non-crystalline Ga2O3, Ga atom (neighbours O at 1.84, 1.85, 1.87 and 1.89 Å; nearest metal Ga at 2.93 Å; 4.32 Å from the defect) at an O vacancy (charge +1; the missing O was bonded to 3 Ga; nearest metals Ga at 1.7 Å, Ga at 2.1 Å, Ga at 2.4 Å, Ga at 3.2 Å and Ga at 3.4 Å) by r²SCAN (remark: not checked against measurements; a learned potential made the glass; this method's Ga and In couplings were 30 to 70% too small in two measured radicals; the isotropic part lacks core polarization; this form is never the stable one in HSE06) -> isotropic average Tr(A)/3 of the ⁶⁹Ga hyperfine tensor 62.0 MHz, principal value of A(⁶⁹Ga) with the smallest magnitude 60.1 MHz, intermediate-magnitude principal value of the ⁶⁹Ga hyperfine tensor 60.5 MHz, ⁶⁹Ga hyperfine tensor eigenvalue of greatest magnitude 65.5 MHz
pristine NiSi(010) in the Pnma setting with b as the smallest lattice parameter, Al atom (in C3H10AlN; bonded to H and N, and to Ni and Si of the surface) of reacted AlH3(NMe3) (split into C3H11AlN (on Ni and Si) and H (on Si)), 0.89 nm⁻² coverage by r²SCAN on r²SCAN+rVV10 geometries (remark: the thin slab distorts; the surface is metastable, as it has a lower form; other products may be lower) -> ground-state Bader charge of Al 2.09 e, net Bader charge of the core-ionized aluminum atom, core-hole charge included 0.99 e, Bader electrons gained by the adsorbate upon core-hole creation (overestimates the charge transfer) 1.91
gaseous AlCl(NCO), name: chloro(isocyanato)aluminium by ωB97X-D3(BJ) -> Hirshfeld partial charge on aluminum 0.50 e, Hirshfeld partial charge on chlorine -0.20 e, Hirshfeld charge on the isocyanato ligand -0.29 e, spin population (Hirshfeld) of the aluminum atom 0.81, spin population (Hirshfeld) of the chlorine atom 0.10, Hirshfeld spin population on the isocyanato ligand 0.08
[PbF2(H2O)] in water, distorted trigonal pyramidal, singlet by B3LYP-D4/C-PCM with no outer waters -> O–H distance for the bond involving the most positive hydrogen atom 0.972 Å, zero point energy EZP 67.5 kJ/mol, coordination number of Pb 3
gaseous BHI2⁻, doublet, anion of: diiodoborane by ωB97X-D3(BJ) -> harmonic frequency 1 of 6 (lowest to highest) 100 cm^-1, harmonic frequency 2 of 6 (lowest to highest) 419 cm^-1, harmonic frequency 3 of 6 (lowest to highest) 522 cm^-1, harmonic frequency 4 of 6 (lowest to highest) 626 cm^-1, harmonic frequency 5 of 6 (lowest to highest) 911 cm^-1, harmonic frequency 6 of 6 (lowest to highest) 2589 cm^-1
the gas-phase dissociative electron attachment e⁻ + Ni(O)H → NiO + H⁻ by PBE0-D3(BJ)//ωB97X-D3(BJ) (remark: not checked against measurements; a ground state's spin is unsure) -> reaction threshold energy from thermochemistry at 0 K 1.51 eV
isolated Ni atom on suspended defect-free graphene, strained 2% biaxially in tension by rev-vdW-DF2 on r²SCAN+rVV10 geometries (remark: not checked against measurements) -> energy barrier for passing through the monolayer from the landing site 7.03 eV
reduced-density amorphous InGaZnO4 (ρ = 4.75 g cm⁻³), Ga atom (bonded to 4 O; 3.95 Å from the defect) at an O vacancy (charge +2; the missing O was bonded to 2 In, 1 Ga and 1 Zn; nearest metals Ga at 2.1 Å, In at 2.2 Å, In at 2.7 Å, Zn at 2.9 Å and Ga at 3.1 Å) by r²SCAN (remark: such values missed their lab check; a learned potential made the glass; includes a lasting rearrangement of the glass) -> ⁷¹Ga QCC (C_Q) -18.2 MHz, quadrupolar asymmetry 0.43
AlMe3 adsorbed on bare InP(110), coverage 0.68 per nm², intact by rev-vdW-DF2//r²SCAN+rVV10 (remark: the same calculation in r2SCAN+rVV10 missed its lab check; counts from the monomer, though the vapour can be largely dimers) -> adsorption energy, defined as E(adsorbate/surface) − E(surface) − E(free adsorbate) -1.19 eV
an isolated pair of neutral H and Mn atoms, lowest electronic state found, spin-unrestricted by scalar-relativistic r²SCAN -> 2M_S at R = 1.2 Å 4
amorphous Al2O3 with 7.2 OH per nm², B atom (bonded to 3 F, and to O of the surface) of intact adsorbed BF3, coverage 0.90 per nm² by r²SCAN+rVV10 (remark: one small patch, and a learned potential made the glass; the surface is metastable, as it has a lower form; a bond of the surface opens) -> minimum bond distance r_min(B–F) 1.37 Å, longest B-F bond distance 1.42 Å, B(adsorbate)-O(surface) bond distance 1.53 Å, height above the topmost non-hydrogen atom of the adsorbate-free surface -0.1 Å
Ir (space group #225), point defect H_i, ground-state configuration, H adjacent to 6 Ir by r²SCAN -> nearest H–Ir separation 1.97 Å, distance between the H atom and the closest Ir site of the perfect lattice 1.93 Å
the aqueous cleavage of the Si-O bond of Si(OSiH3)2(OH)-OSiH3 (a cluster model of SiO2) by HF with HCl, 3 further explicit waters, etchant at 1 mol/L, its parts already together, associative path by ωB97M-V/SMD//B3LYP-D4 (remark: this method missed its lab check) -> Gibbs free energy barrier at 25 °C (largest rise from the reactants or any preceding minimum) 62.7 kJ/mol, log10 of the pseudo-first-order Eyring rate constant per bond in s⁻¹ at 25 °C and 1 mol/L preassociated etchant 1.8
gaseous POBr3, name: tribromooxophosphorus by PBE0-D3(BJ)//ωB97X-D3(BJ) (remark: not checked against measurements) -> vertical ionization energy 10.67 eV, AIE 10.38 eV, vertical EA 1.09 eV, adiabatic electron affinity 2.33 eV, anion VDE 3.41 eV
polar orthorhombic (Pca21) HfO2 with Nd on 6.25% of the cation sites and compensating vacancies on 1.56% of the O sites, stress-free, one quasi-random Hf30Nd2O63 cell by HSE06 on r²SCAN+rVV10 geometries (remark: not checked against measurements; 4f levels left out) -> calculated electronic band gap (counting any defect levels) 4.94 eV
Cu2O(100) with 5.6 bridging OH/nm² (model of native copper oxide), reaction [C2H5O]* + MoCl5 → Cl* + [C2H5O]MoCl4 at a full inhibitor layer of ethanol (bound by EtOH + OH* → C2H5O* + H2O; 5.6 per nm²), less one molecule per cell,, lateral cell area 1.43 nm², under 10 Pa of gas by transition-state theory on HSE06-D3(BJ)//r²SCAN+rVV10 (remark: not checked against measurements; from a constrained structure, not a true saddle; in the adsorbed product the ligand only bridges to the surface; its electronic state is in doubt; other bonds change too; with estimated vibrations) -> log10 of the reverse rate constant in s⁻¹ at 400 °C 9.6
t-Te, point defect W_i by r²SCAN+rVV10 with HSE06 band edges (remark: an unsure finite-size correction; a lower state may be missing; spin-orbit coupling matters here, and is left out; less sure for a partly filled d or f shell; a charge may not be stable; this method missed its lab check) -> (−/0) defect level above the top of the valence band 0.60 eV, (−/0) defect level below the bottom of the conduction band 0.01 eV
SiH3–OSiH3 + H2O reaction in aqueous solution (Si–O cleavage, cluster model of hydrogen silsesquioxane), associative reaction in pure water with 3 more waters included explicitly by ωB97M-V/SMD//B3LYP-D4 (remark: this method missed its lab check) -> electronic energy of the pre-reaction complex with respect to the separated reactants -18.1 kJ/mol, electronic energy of the first saddle point (Si–O bond making with 2 H transfers) relative to the separated-reactant asymptote 42.8 kJ/mol, ΔEel(separated reactants → intermediate adduct) 42.0 kJ/mol, TS2 electronic energy referenced to the free reactants (Si-O bond-breaking step involving 2 H transfers) 43.4 kJ/mol, electronic energy of the post-reactive complex measured from the reactants at infinite separation -12.2 kJ/mol
gallium antimonide (GaSb) (space group #216), Sb substituting for Ga at the (111) coherent twin boundary, rotational twin, defect charge q = 0 by PBEsol on r²SCAN geometries (remark: not checked against measurements) -> segregation energy at the site closest to the fault plane (negative = bound) -0.075 eV, E_seg at the most stable site near the fault, negative for binding -0.147 eV
wurtzite Zn0.67Mg0.33O containing 8.33 at.% strontium relative to total cations, fully relaxed, single Zn28Mg16Sr4O48 SQS by r²SCAN+rVV10 (remark: not checked against measurements) -> unit-cell dimension a 3.302 Å, unit-cell parameter c 5.197 Å
ruthenium oxide (RuO2) (space group #136), H bound to the Ru vacancy, H in 1-fold O coordination by r²SCAN (remark: run without spin, though r2SCAN would give the crystal moments; rough, from a coarse k-mesh) -> defect relaxation volume 0.5 Å³
interstitial F at the metastable form of the coincidence interface of C54 TiSi2(001) with N-terminated wurtzite AlN(000-1), most stable site, one solute atom per 0.79 nm², matched at 4:9 surface cells, rotated by 0.1°, AlN strained by 2.5% and 1.9%, with a the shortest axis and c the longest by r²SCAN (remark: an idealized interface, with no sites tried inside the AlN; the clean interface may be only metastable) -> minimum F-Ti distance from the solute 1.99 Å, minimum F-Al distance from the solute 2.40 Å, minimum F-Si distance from the solute 2.45 Å, minimum F-N distance from the solute 2.63 Å, F solute charge from Bader analysis -0.83 e, magnetic moment of the F solute (Hirshfeld) 0.00 μ_B
HfF4(100), reaction Hf* + 4 F* + 4 SiCl4(g) → Hf vacancy + HfCl4(g) + 4 SiFCl3(g) at a top Hf atom (originally bonded to 6 F), 1.52 nm² cell by ωB97M-V//r²SCAN+rVV10 (remark: r2SCAN+rVV10 missed its lab check on which materials etch) -> energy of the overall reaction per atom removed 2.35 eV
cubic zinc-blende GaN with 41.7% of the cations substituted by Y, fully relaxed, single Ga28Y20N48 SQS by r²SCAN+rVV10 -> average Bader charge of Ga 1.58 e, average Bader charge of Y 1.96 e, average Bader charge of N -1.74 e
neutral Fe atom interacting with a neutral Y atom in vacuum, ΔE = E_pair − ΣE_atom, lowest electronic state identified by scalar-relativistic MP2 (remark: not checked against measurements; less sure, as one determinant describes the pair poorly; far from CCSD(T), as second order isn't enough) -> two-body interaction energy at 1.4 Å separation 5.493 eV, two-body interaction energy at 1.5 Å separation 1.372 eV, two-body interaction energy at 1.8 Å separation -2.135 eV
monoclinic HfO2 (space group P21/c), Nb on Hf's site next to a vacancy of O, on the O site with 4 Hf neighbours at a mean 2.20 Å, net spin 2 μB at charge -1 and 1 μB at charge -2 by r²SCAN + one-dimensional multiphonon theory with HSE06 coupling (remark: such values missed their lab check badly, and real capture can be far faster) -> direct NMP electron capture cross section, 300 K, charge state -1 3.5e-19 cm²
Si(110):H, reaction SiHCl(g) + H* → SiH2Cl* (insertion in a surface bond) at a surface Si atom, 1.25 nm² slab cell by transition-state theory on ωB97M-V//r²SCAN+rVV10 with a CCSD(T) cluster correction (remark: not checked against measurements) -> log10 of the gas-surface reaction rate in s⁻¹ per free site at a reactant gas pressure of 1 Torr and 400 °C 3.2, log10 of the gas-surface reaction rate in s⁻¹ per free site at a reactant gas pressure of 1 Torr and 600 °C 2.9, log10 of the gas-surface reaction rate in s⁻¹ per free site at a reactant gas pressure of 1 Torr and 800 °C 2.8, log10 of the gas-surface reaction rate in s⁻¹ per free site at a reactant gas pressure of 1 Torr and 1000 °C 2.7, lg(k/s⁻¹), adsorbed state → TS, at 400 °C 10.9, lg(k/s⁻¹), adsorbed state → TS, at 600 °C 11.2
clean TiN (100) facet, reaction HfCl4 → HfCl3* + Cl* at a full inhibitor layer of pyridine (bound by pyridine → C5H4N* + ½ H2; 4.5 per nm²), less one molecule per cell,, lateral cell area 1.78 nm², under 10 Pa of gas by transition-state theory on r²SCAN+rVV10 (remark: not checked against measurements; an unconfirmed saddle; other bonds change too; the product can fall back, so it assumes a further step that takes 1 s; with estimated vibrations) -> log10 of the site-normalized net reaction rate in s⁻¹ at 150 °C, with competing channels neglected -2.6, log10 of the site-normalized net reaction rate in s⁻¹ at 250 °C, with competing channels neglected -4.5, log10 of the site-normalized net reaction rate in s⁻¹ at 350 °C, with competing channels neglected -5.9
gas-phase reaction Y(NHMe)3 → Y(NHMe)2 + NHMe by ωB97M(2)//PBE0-D3(BJ) (remark: not checked against measurements) -> ΔH_diss(298 K) of the bond 362.5 kJ/mol
fcc Rh(110) with one adsorbed H atom per cell, 123 Å² surface cell by r²SCAN -> avg. Rh-H bond length, deposit–substrate 1.85 Å
the fcc Cu(111) / 7 atomic planes of bcc W(110) / fcc Cu(111) junction, listed from the bottom up, matched at 9:7:9 surface cells, strained by up to 1.7%, each crystal's close-packed rows turned from the last one's by 7° then 7°, the two leads twinned by PBEsol + Landauer transport (remark: the same calculation in r2SCAN missed its lab check on sharp joins of pure metals; an idealized interface) -> RA 3.39 fΩ m², average reflection probability R 79.1 %, area-normalised Landauer conductance, G/A 0.2332 ×10¹⁵ S/m²
wurtzite GaN containing 66.7 at.% scandium relative to total cations, zero stress, one Sc32Ga16N48 SQS supercell, coherent switching path through the planar layered-hexagonal structure by r²SCAN+rVV10 (remark: this method missed its lab check; real films switch at far lower fields) -> Ec,int from the path's maximum slope, forward direction 2.4 MV/cm, intrinsic Ec from the steepest slope of the path (backward) 2.2 MV/cm